Calculated properties

Q: What does DD-PBE0 on HSE06 geometries give for a Si-for-Hf substitution paired with a Si-for-Hf substitution in HZO (Pc, no. 7) (polar orthorhombic phase, Hf and Zr in alternate (001) planes, charge +1, spin 1/2, about C1 symmetry, nucleus: Zr with 7 O at 2.04 to 2.33 Å, 2.33 Å from the atom with the most spin) (remark: a lower, rearranged state exists)?
A: The quadrupole interaction constant eQV_zz/h for zirconium-91 is -36.3 MHz and the Voronoi spin population of the atom is -0.006 electrons.

Task: estimate the PBEsol on HSE06 geometries result for a C-for-O substitution paired with a Mg-for-Zr substitution in monoclinic zirconium dioxide (P2_1/c, no. 14) (charge +1, spin 1/2, on the O site with 3 Zr at a mean 2.09 Å, about C1 symmetry, nucleus: Zr with 7 O at 2.05 to 2.30 Å, 3.0 Å from the atom with the most spin) (remark: this charge is never the stable one).
Answer: quadrupole interaction constant eQV_zz/h for zirconium-91 -20.8 MHz and Voronoi spin population of the atom 0.028 electrons